DFT results

When C10H8Br2HgN2S2 in C2/c is calculated with r2SCAN+rVV10, the elastic stiffness constant C11 is 26.0 GPa, the elastic stiffness constant C12 is 4.1 GPa, the elastic stiffness constant C13 is 4.0 GPa, the elastic stiffness constant C22 is 14.3 GPa, the elastic stiffness constant C23 is 12.0 GPa and the elastic stiffness constant C33 is 20.6 GPa.